r2SCAN on HSE06 geometries predicts that the H_i-Zr_Al associate in α-Al2O3 [R-3c, rhombohedral] (charge -1, spin 1/2, about C1 symmetry, nucleus: O with 4 Al at 1.85 to 1.99 Å, 3.21 Å from the atom with the most spin) (remark: in a test radical the isotropic part was over 25% off the all-electron value) has a ¹⁷O Fermi contact term of -8.17 MHz and an axial component of the ¹⁷O hyperfine tensor, (A∥ − A_iso)/2 of -1.07 MHz.

DD-PBE0 on HSE06 geometries predicts that the W_Hf-Sn_Hf associate in monoclinic HfO2 [P21/c, monoclinic] (charge -1, spin 1/2, about C1 symmetry, nucleus: O with 2 Hf at 2.01 to 2.10 Å and 1 Sn at 2.06 Å, 4.61 Å from the atom with the most spin) (remark: this charge is never the stable one; may be spin-contaminated) has a ¹⁷O Fermi contact term of 52.2 MHz, an axial component of the ¹⁷O hyperfine tensor, (A∥ − A_iso)/2 of 8.28 MHz, a quadrupolar coupling constant χ of oxygen-17 of -1.96 MHz and a Voronoi spin population of the atom of -0.051 electrons.